Within r²SCAN, perovskite CaTiO3 in Pnma (+2% biaxial strain in the (001) plane, other dimensions held) is found to have an average distance from each atom to its closest neighbor of 2.059 Å, a smallest first-neighbour distance of titanium of 1.975 Å and a longest Ti bond length in the first coordination shell of 1.989 Å.
SrMgS2 in R-3m (+2% uniaxial strain along [11-20], other dimensions held) was studied in GGA-PBE, where its average distance from each atom to its closest neighbor equals 2.760 Å, its smallest first-neighbour distance of magnesium equals 2.691 Å and its longest Mg bond length in the first coordination shell equals 2.740 Å.
Fe7Co5Ni2 in P2/m (+2% biaxial strain in the (001) plane, other dimensions held) was studied in GGA-PBEsol, where its average distance from each atom to its closest neighbor equals 2.435 Å, its smallest first-neighbour distance of cobalt equals 2.406 Å and its longest Co bond length in the first coordination shell equals 2.912 Å.
TiBiAl2O6 in R3 (+4.5% shear strain between [11-20] and [1-100]) was studied in GGA-PBEsol, where its average distance from each atom to its closest neighbor equals 1.932 Å, its smallest first-neighbour distance of bismuth equals 2.275 Å and its longest Bi bond length in the first coordination shell equals 2.537 Å.
Within GGA-PBE, Cu is found to have an average distance from each atom to its closest neighbor of 2.569 Å, a unit-cell edge length a of 3.633 Å and a mean bond length between the Cu site and its 12 nearest neighbours of 2.569 Å. Measurements on it find a = 3.61 Å (fcc, 298 K).
An ultrathin sheet of ordered Hf0.4Zr0.6S2 (+1.2% biaxial strain in its plane) was studied in GGA-PBE, where its average distance from each atom to its closest neighbor equals 2.572 Å, its out-of-plane distance between the outermost atoms equals 2.873 Å, its smallest first-neighbour distance of zirconium equals 2.580 Å and its longest Zr bond length in the first coordination shell equals 2.586 Å.
Within GGA-PBEsol, MnFePtPd in Pmmm (on the lattice of MnFePtNi) is found to have an average distance from each atom to its closest neighbor of 2.563 Å and a mean bond length between the Pd site and its 12 nearest neighbours of 2.575 Å.
HfZrS4 in C2/m (+1% biaxial strain in the (100) plane, other dimensions held) was studied in PBE+D3(BJ), where its average distance from each atom to its closest neighbor equals 2.547 Å, its smallest first-neighbour distance of hafnium equals 2.542 Å and its longest Hf bond length in the first coordination shell equals 2.546 Å.
TaNiSi in F-43m (on the lattice of VNiSi) was studied in GGA-PBEsol, where its average distance from each atom to its closest neighbor equals 2.347 Å and its mean bond length between the Ta site and its 4 nearest neighbours equals 2.347 Å.
ordered Sc0.5Al0.5N in P3m1 (-3.6% uniaxial strain along [11-20], other dimensions held) was studied in GGA-PBEsol, where its average distance from each atom to its closest neighbor equals 1.916 Å, its smallest first-neighbour distance of nitrogen equals 1.866 Å and its longest N bond length in the first coordination shell equals 2.123 Å.
Within PBE+D3(BJ), ZrPtSe4 in P-3m1 (-3% uniaxial strain along [11-20], other dimensions held) is found to have an average distance from each atom to its closest neighbor of 2.585 Å, a smallest first-neighbour distance of platinum of 2.498 Å and a longest Pt bond length in the first coordination shell of 2.511 Å.
Li2Zn2GaSb in Pm (-3.6% biaxial strain in the (001) plane, other dimensions held) was studied in GGA-PBE, where its average distance from each atom to its closest neighbor equals 2.576 Å, its smallest first-neighbour distance of zinc equals 2.446 Å and its longest Zn bond length in the first coordination shell equals 2.931 Å.
Within GGA-PBE, BaTiF6 in R-3 (on the lattice of BaSnF6) is found to have an average distance from each atom to its closest neighbor of 1.987 Å and a mean bond length between the Ti site and its 6 nearest neighbours of 1.895 Å.
An ultrathin sheet of ZrTiSeS3O2 (+2% biaxial strain in its plane) was studied in GGA-PBEsol, where its average distance from each atom to its closest neighbor equals 2.066 Å, its out-of-plane distance between the outermost atoms equals 6.011 Å, its smallest first-neighbour distance of oxygen equals 1.728 Å and its longest O bond length in the first coordination shell equals 1.855 Å.
Sr2ZnMoO6 in Fm-3m (+2.25% biaxial strain in the (110) plane, other dimensions held) was studied in GGA-PBEsol, where its average distance from each atom to its closest neighbor equals 2.113 Å, its smallest first-neighbour distance of oxygen equals 1.919 Å and its longest O bond length in the first coordination shell equals 2.118 Å.
BaCaHf2O6 in P4/mmm (on the lattice of SrCaHf2O6) was studied in GGA-PBE, where its average distance from each atom to its closest neighbor equals 2.228 Å and its mean bond length between the Ba site and its 12 nearest neighbours equals 2.932 Å.